First-principles data

LAK on r²SCAN geometries gives a Ga atom (bonded to 4 O; 3.22 Å from the defect) at interstitial H (charge +1; as a hydroxyl; nearest metals Zn at 2.5 Å, Zn at 2.5 Å, In at 2.6 Å, In at 2.8 Å and In at 3.1 Å) in amorphous InGaZnO4 (remark: such values missed their lab check; a learned potential made the glass; includes a lasting rearrangement of the glass) a C_Q(⁷¹Ga) of 13.3 MHz.
LAK on r²SCAN geometries gives a Ga atom (bonded to 4 O at 1.82 to 1.88 Å) in amorphous indium gallium oxide with an atomic In:Ga ratio of 1:1 (sample 1, generated by quenching, no defect introduced) (remark: such values missed their lab check; a learned potential made the glass) a C_Q(⁷¹Ga) of 11.7 MHz.
HSE06 on r²SCAN geometries predicts that a Ga atom (bonded to 5 O; 3.71 Å from the defect) at an O vacancy holding one H (charge -1; as H on metal; the missing O was bonded to 4 Ga; nearest metals Ga at 1.2 Å, Ga at 1.5 Å, Ga at 3.2 Å, Ga at 3.4 Å and Ga at 3.4 Å) in amorphous Ga2O3 (remark: such values missed their lab check; a learned potential made the glass; metals trap two of the electrons, and in HSE06 such forms are almost never as stable as charge +1) has a C_Q(⁷¹Ga) of 7.4 MHz.
HSE06 on r²SCAN geometries predicts that a Ga atom (bonded to 4 O; 3.63 Å from the defect) at interstitial H (charge +1; as a hydroxyl; nearest metals Ga at 2.3 Å, Zn at 2.4 Å, Ga at 3.3 Å, Zn at 3.3 Å and Zn at 3.4 Å) in non-crystalline In–Ga–Zn oxide with [In]:[Ga]:[Zn] = 1:3:2 (remark: such values missed their lab check; a learned potential made the glass) has a C_Q(⁷¹Ga) of -10.0 MHz.